Calculated properties

crystal  space group  case  functional  remark  result
NiIr2  Pnma, No. 62  (001)-oriented surface, film 15.8 angstroms in thickness  GGA-PBEsol  -  E_vac − EF 5.15 eV
CrAgSrSe3  P21/m, No. 11  neutral Sr-site vacancy, periodic cell with 24 atoms  r²SCAN  doubtful: the moment doesn't fit the electron count, so bands are partly filled on this k-mesh  net μ_spin per cell 10.75 Bohr magnetons; maximum site-projected spin moment 3.123 Bohr magnetons
Zr3Hf2S7Se3  -  2D slab  optB86b-vdW  -  ionization energy 6.12 eV
hexagonal close-packed Ti  -  substitutional Ga, 3.12% Ga-doped  HSEsol  -  D(E) averaged from about 0.4 eV below to about 0.4 eV above EF 0.658 states/eV per atom
perovskite TaKO3  -  Ta-site Ru, 1-in-8 replacement  GGA-PBEsol  -  net μ_spin per cell 3 Bohr magnetons; maximum site-projected spin moment 1.514 Bohr magnetons
Ga3Al2PAs4  Cm  -  r²SCAN  -  hole conductivity effective mass (directional harmonic mean) 0.230 m0
Ni3La2Si2  C2/m, No. 12  -  r²SCAN+rVV10  -  enthalpy of formation -0.61 eV per atom
P4SeS5  P1  -  r²SCAN+D3(BJ)  -  me* 1.16 m0
Sr4S3  R-3m, No. 166  -  PET-MAD-S 1.6 (machine-learned potential)  -  lowest q = 0 optical phonon frequency ν_opt (minus sign if imaginary) 52.11 1/cm
Pb3Mg5S4Se2Te2  I4mm, No. 107  -  HSE06  doubtful: it includes the strain energy of another functional's geometry  mixing energy relative to Pb4S2SeTe and Mg4S2SeTe in the P4mm structure 129.2 meV/atom
Au3Cr  I4/mmm, No. 139  neutral interstitial N atom, periodic cell with 32 atoms  r²SCAN+rVV10  -  D(E) averaged from about 0.4 eV below to about 0.4 eV above EF 0.330 states/eV per atom; spin polarisation near the Fermi level -12.18 %; net μ_spin per cell 2.171 Bohr magnetons; maximum site-projected spin moment 3.866 Bohr magnetons
Sn4AuPt2  R-3m, No. 166  -  HSE06  -  calculated band gap 0.00 eV